First-principles data

cubic boron nitride, nearest-neighbor O_N–V_N pair, charge +1, spin 1/2, about Cs symmetry, nucleus: B with 3 N at 1.51 to 1.52 Å, 2.49 Å from the atom with the most spin, mean of 2 alike by DD-PBE0 on HSE06 geometries (remark: this charge is never the stable one) → isotropic ¹¹B hyperfine coupling a 34.0 MHz, axial ¹¹B hyperfine coupling b (A∥ = a + 2b) 7.61 MHz, quadrupole coupling eQVzz/h of ¹¹B 2.68 MHz, net spin on the atom (in its Voronoi cell) 0.108 electrons